DFT results

According to r2SCAN, from the Fermi surface, GaHf3N2 (space group P63/mmc) has an average plasma frequency ωp of 3.12 eV.
At the r2SCAN, from the Fermi surface level, MgNiGa4 (space group Cmcm) shows an average plasma frequency ωp of 5.95 eV.
At the r2SCAN, from the Fermi surface level, Ca2LaCu6 (space group P6/mmm) shows an average plasma frequency ωp of 4.67 eV.
According to r2SCAN, from the Fermi surface, Hf3Si2 (space group P4/mbm) has an average plasma frequency ωp of 3.55 eV.
At the r2SCAN, from the Fermi surface level, NbWNi6 (space group Pmm2) shows an average plasma frequency ωp of 3.26 eV.
At the r2SCAN+rVV10, from the Fermi surface level, C36 Laves phase MgNi2 shows an average plasma frequency ωp of 3.43 eV.
At the r2SCAN, from the Fermi surface level, MgTi4N5 (space group Immm) shows an average plasma frequency ωp of 4.99 eV.
At the r2SCAN+rVV10, from the Fermi surface level, Rh3Pd2 (space group R-3m) shows an average plasma frequency ωp of 6.98 eV.
At the r2SCAN, from the Fermi surface level, B19 MoRh shows an average plasma frequency ωp of 6.96 eV.
At the r2SCAN, from the Fermi surface level, TiTaSi (space group Fddd) shows an average plasma frequency ωp of 3.20 eV.
According to r2SCAN, from the Fermi surface, Sc4SiN3 (space group P63/mmc) has an average plasma frequency ωp of 3.36 eV.
According to r2SCAN+rVV10, from the Fermi surface, Sc2TaCo3 (space group Cmmm) has an average plasma frequency ωp of 3.66 eV.